La7Bi3N2 (lanthanum bismuth nitride) [I4/mmm, #139], P replacing Bi (9-fold site), 1 out of 6
functional: DFT-r2SCAN
density of states N(E) averaged over approximately EF ± 0.4 eV: 0.748 states/eV per atom

zeta′-SnAu5, Re replacing Sn, 1 out of 4
functional: r2SCAN+SOC
density of states N(E) averaged over approximately EF ± 0.4 eV: 0.415 states/eV per atom

NbVMo8Si6 [C2]
functional: optB86b-vdW
density of states N(E) averaged over approximately EF ± 0.4 eV: 0.646 states/eV per atom

Ba-Ag-Ga compound Ba6Ag5Ga [C2/m, #12], In replacing Ag (site 3 of 3), 1 out of 10
functional: DFT-HSE06
density of states N(E) averaged over approximately EF ± 0.4 eV: 0.669 states/eV per atom

ZrTi2N (zirconium titanium nitride) [Cmmm, #65], Sn replacing Ti, 1 out of 18
functional: DFT-PBEsol
density of states N(E) averaged over approximately EF ± 0.4 eV: 0.643 states/eV per atom

Ti2Co2Cu [P4/mbm]
functional: DFT (LDA)
density of states N(E) averaged over approximately EF ± 0.4 eV: 0.776 states/eV per atom

Ta-Mo compound Ta3Mo2 [R-3m, #166], Ti replacing Ta (next to 7 Mo and 7 Ta), 1 out of 21
functional: DFT-PBEsol
density of states N(E) averaged over approximately EF ± 0.4 eV: 0.785 states/eV per atom

Zn-Ga-Al compound Zn3Ga3Al [R-3, #148]
functional: DFT (LDA)
density of states N(E) averaged over approximately EF ± 0.4 eV: 0.300 states/eV per atom

Ag-Al compound Ag4Al3 [R3, #146], neutral vacant Ag site (site 1 of 2), 28-atom host supercell
functional: DFT (LDA)
density of states N(E) averaged over approximately EF ± 0.4 eV: 0.318 states/eV per atom

UPS [P4/nmm, #129], Br replacing S, doped with 12.5% bromine
functional: DFT-r2SCAN
remark: doubtful: the cell isn't fully relaxed
density of states N(E) averaged over approximately EF ± 0.4 eV: 0.886 states/eV per atom
spin polarisation of the electronic states near the Fermi level: 81.61 %
net magnetic moment of the simulation cell (spin only): 21.5 Bohr magnetons
largest local spin magnetic moment μ_spin: 2.628 Bohr magnetons

Ca2Pd3AuGa4 [P-4m2], neutral Au-on-Ca antisite, 30-atom cell
functional: MS-B86bl
density of states N(E) averaged over approximately EF ± 0.4 eV: 0.460 states/eV per atom

SrIrZn2 [P63/mmc]
functional: HSE12s
density of states N(E) averaged over approximately EF ± 0.4 eV: 0.445 states/eV per atom

Cu-Ga-Al compound Cu7GaAl4 [P-1, #2], neutral Ga on the Al site (next to 4 Al and 8 Cu), 24-atom host supercell
functional: OFR2
density of states N(E) averaged over approximately EF ± 0.4 eV: 0.229 states/eV per atom

Co8Ge [I4/mmm], neutral C interstitial, 27-atom cell
functional: DFT-r2SCAN
density of states N(E) averaged over approximately EF ± 0.4 eV: 0.864 states/eV per atom
spin polarisation of the electronic states near the Fermi level: -64.16 %
net magnetic moment of the simulation cell (spin only): 39.05 Bohr magnetons
largest local spin magnetic moment μ_spin: 1.920 Bohr magnetons

GaZnCo2Ir2Ti2 [P-4m2, #115], Li replacing Zn, 1 out of 4
functional: DFT-r2SCAN
density of states N(E) averaged over approximately EF ± 0.4 eV: 0.349 states/eV per atom
spin polarisation of the electronic states near the Fermi level: 44.84 %
net magnetic moment of the simulation cell (spin only): 3.686 Bohr magnetons
largest local spin magnetic moment μ_spin: 1.045 Bohr magnetons

ordered Ba0.5Sr0.125Ca0.375 [P4/mmm, #123], neutral vacant Ba site, 32-atom host supercell
functional: DFT-r2SCAN
density of states N(E) averaged over approximately EF ± 0.4 eV: 1.554 states/eV per atom

LaFeCoB2 (lanthanum iron cobalt boride) [I-4m2, #119], neutral Fe on the Co site, 25-atom host supercell
functional: r2SCAN+rVV10
density of states N(E) averaged over approximately EF ± 0.4 eV: 0.663 states/eV per atom

ScNi2Ga [Fm-3m], neutral Ni vacancy, 32-atom cell
functional: HSE12
density of states N(E) averaged over approximately EF ± 0.4 eV: 0.405 states/eV per atom

WRhPt14 [P4/mmm]
functional: rMS-RPBEl
density of states N(E) averaged over approximately EF ± 0.4 eV: 1.182 states/eV per atom

Ti6Ga2C (titanium gallium carbide) [P4/mmm, #123]
functional: DFT-PBEsol
density of states N(E) averaged over approximately EF ± 0.4 eV: 1.013 states/eV per atom

Ba5V5O14 (barium vanadium oxide) [P-3m1, #164], Lu replacing Ba (9-fold site), 1 out of 5
functional: AM05
density of states N(E) averaged over approximately EF ± 0.4 eV: 0.396 states/eV per atom
spin polarisation of the electronic states near the Fermi level: 31.92 %
net magnetic moment of the simulation cell (spin only): 5.393 Bohr magnetons
largest local spin magnetic moment μ_spin: 1.914 Bohr magnetons

Pt2Si [I4/mmm], Mn substituting for Pt, 1 in 16
functional: MS-PBEl
density of states N(E) averaged over approximately EF ± 0.4 eV: 0.259 states/eV per atom

La-Ag-Al compound LaAg6Al6 [C2/m, #12], neutral vacant Ag site (site 1 of 3), 26-atom host supercell
functional: HSE12s
density of states N(E) averaged over approximately EF ± 0.4 eV: 0.269 states/eV per atom

Hf2Si (dihafnium silicide) [I4/mcm, #140]
functional: DFT-PBEsol
density of states N(E) averaged over approximately EF ± 0.4 eV: 0.480 states/eV per atom